| Formula | Symmetry | System | Theory | Remark | Result |
|---|---|---|---|---|---|
| FeNiO2 | C2/m | - | DFT (LDA) | doubtful | DOS near EF (about ±0.4 eV) 0.804 states/eV per atom |
| Pb3HfNb2O9 | Cmmm | - | LAK | - | DOS near EF (about ±0.4 eV) 0.307 states/eV per atom |
| Y3Sc2InSb6 | P3m1 | - | r2SCAN+SOC | - | DOS near EF (about ±0.4 eV) 0.280 states/eV per atom |
| HfVO4 | P-42_1m | - | DFT-PBEsol | - | DOS near EF (about ±0.4 eV) 0.357 states/eV per atom; spin polarisation in the vicinity of the Fermi level 95.73 %; maximum spin magnetic moment on a single atom 0.984 Bohr magnetons |
| Nb4V2C3N3 | P3m1 | +3% biaxial strain in the (11-20) plane, other dimensions held | r2SCAN+rVV10+SOC | - | DOS near EF (about ±0.4 eV) 0.514 states/eV per atom |
| FeCoNi2 | Pmm2 | - | vdW-DF | - | DOS near EF (about ±0.4 eV) 0.869 states/eV per atom; spin polarisation in the vicinity of the Fermi level -57.78 %; maximum spin magnetic moment on a single atom 2.904 Bohr magnetons |
| Ga7AlBi8 | P-4m2 | - | PBE+D3 | doubtful | DOS near EF (about ±0.4 eV) 0.098 states/eV per atom |
| MnCoNi2 | Pmmm | - | DFT (LDA) | - | DOS near EF (about ±0.4 eV) 1.454 states/eV per atom; maximum spin magnetic moment on a single atom 2.426 Bohr magnetons |
| TaB2 | P63/mmc | on the lattice of WB2 | DFT (LDA) | - | DOS near EF (about ±0.4 eV) 0.108 states/eV per atom |
| CoP3 | Im-3 | +0.75% biaxial strain in the (111) plane | DFT-PBEsol | doubtful | DOS near EF (about ±0.4 eV) 0.059 states/eV per atom |
| Pt2TiCu9 | P4/mmm | - | DFT (LDA) | - | DOS near EF (about ±0.4 eV) 0.620 states/eV per atom |
| Ta2Nb2VMoN6 | P-6 | +1% uniaxial strain along [0001] | DFT-PBE | - | DOS near EF (about ±0.4 eV) 0.362 states/eV per atom |
| Ti6Ni7Ga16 | Fm-3m | at 6 GPa | DFT (LDA) | - | DOS near EF (about ±0.4 eV) 0.438 states/eV per atom |
| K3TaBi2O9 | P4/mmm | - | TPSS | doubtful | DOS near EF (about ±0.4 eV) 0.158 states/eV per atom |
| Mo2RuCuAl8 | Pmm2 | +1% biaxial strain in the (001) plane | DFT (r2SCAN) | - | DOS near EF (about ±0.4 eV) 0.442 states/eV per atom; strain energy per atom 3.408 meV atom⁻¹; half-trace of the in-plane stress tensor (compression negative) 3.021 GPa |
| HfTi4S3Se7 | P3m1 | -1.2% biaxial strain in the (0001) plane | DFT (r2SCAN) | - | DOS near EF (about ±0.4 eV) 0.197 states/eV per atom |